Within PBEsol on HSE06 geometries, Zr incorporated on the Hf sublattice complexed with Ti incorporated on the Hf sublattice (ZrHf–TiHf) in monoclinic HfO2 (charge -2, spin 1, about C1 symmetry, nucleus: O with 3 Hf at 2.09 to 2.21 Å and 1 Ti at 2.26 Å, 2.26 Å from the atom with the most spin) is found to have a Fermi contact hyperfine coupling a_iso of ¹⁷O of 1.55 MHz, a ¹⁷O anisotropic HFCC A_aniso (A∥ = A_iso + 2A_aniso) of -1.50 MHz, a nuclear quadrupole coupling constant of ¹⁷O of 0.49 MHz and a local spin population from Voronoi analysis of 0.040 electrons.